Calculated properties

Mn$_{2}$OsSi (space group #47), +2.4% biaxial strain in the (100) plane by PBEsol+DMFT → largest paramagnetic-state d-shell local moment at long times 2.677 μ_B, maximum equal-time d-shell moment 3.029 μ_B
BaPdO$_{3}$ (space group #186) by PBEsol+DMFT → largest paramagnetic-state d-shell local moment at long times 0.000 μ_B, maximum equal-time d-shell moment 1.110 μ_B